Simulation summary

Q: What does PBEsol give for ordered In0.25Al0.25Ga0.5As0.5Sb0.5 (space group Pm)?
A: The InGa3As2Sb2–InAl3As2Sb2 mixing energy (Pm endmembers as reference) is 2.414 meV per atom.